{"formula": "MgBe₂AlP₃", "sg": "No. 186", "xc": "DFT-r2SCAN", "ρ [g/cc]": 2.40, "E_coh per atom [eV per atom]": 3.85}
{"formula": "BaHfAl", "sg": "No. 59", "xc": "DFT-r2SCAN", "ρ [g/cc]": 5.52, "E_hull (compound itself excluded from the hull) [meV per atom]": 79, "E_coh per atom [eV per atom]": 4.23, "DOS at the Fermi level [per eV per atom]": 0.63}
{"formula": "NiGa₂Sb₃", "sg": "No. 11", "xc": "r2SCAN+rVV10", "ρ [g/cc]": 6.82, "E_hull (compound itself excluded from the hull) [meV per atom]": 73, "E_coh per atom [eV per atom]": 3.39, "DOS at the Fermi level [per eV per atom]": 0.23}
{"formula": "MgAl₃O", "sg": "No. 156", "xc": "DFT-r2SCAN", "ρ [g/cc]": 2.97, "E_hull (compound itself excluded from the hull) [meV per atom]": 112, "E_coh per atom [eV per atom]": 4.14, "DOS at the Fermi level [per eV per atom]": 0.25}
{"formula": "InGeF₇", "sg": "No. 4", "case": "ISPIN = 1", "xc": "r2SCAN+U+rVV10", "ρ [g/cc]": 4.96}
{"formula": "Ag₅S₃", "sg": "No. 11", "xc": "r2SCAN+rVV10", "ρ [g/cc]": 6.78, "E_hull (compound itself excluded from the hull) [meV per atom]": 50, "E_coh per atom [eV per atom]": 3.19, "DOS at the Fermi level [per eV per atom]": 0.38}
{"formula": "BaFeTe₃", "sg": "No. 2", "xc": "DFT-r2SCAN", "ρ [g/cc]": 5.51, "E_hull (compound itself excluded from the hull) [meV per atom]": 59, "E_coh per atom [eV per atom]": 3.56, "DOS at the Fermi level [per eV per atom]": 0.10}
{"formula": "Ge₃Se₄", "sg": "No. 2", "xc": "r2SCAN+rVV10", "ρ [g/cc]": 4.55, "E_hull (compound itself excluded from the hull) [meV per atom]": 9, "E_coh per atom [eV per atom]": 3.54}
{"formula": "Sr₂MgAlN₃", "sg": "No. 19", "xc": "DFT-r2SCAN", "ρ [g/cc]": 4.32, "E_hull (compound itself excluded from the hull) [meV per atom]": 204, "E_coh per atom [eV per atom]": 4.21}
{"formula": "MnSb", "sg": "F-43m", "xc": "DFT-r2SCAN", "ρ [g/cc]": 4.92, "E_hull (compound itself excluded from the hull) [meV per atom]": 323, "E_coh per atom [eV per atom]": 2.80, "DOS at the Fermi level [per eV per atom]": 0.36, "expt.": "MnSb (P63/mmc): density 6.9 g/cm³"}
{"formula": "fergusonite LaNbO4", "sg": "C2/c", "xc": "DFT-PBEsol", "ρ [g/cc]": 6.03, "E_hull (compound itself excluded from the hull) [meV per atom]": -71, "expt.": "density 5.906 g/cm³ (monoclinic, powder, X-ray density, XRD unit cell)"}
{"formula": "AlF3", "sg": "Pm-3m", "xc": "DFT-r2SCAN", "ρ [g/cc]": 3.00, "E_hull (compound itself excluded from the hull) [meV per atom]": 10, "E_coh per atom [eV per atom]": 5.42, "expt.": "AlF3 (R-3c): density 3.197 g/cm³ (293 K), cohesive energy 5.35 eV per atom (heats of formation)"}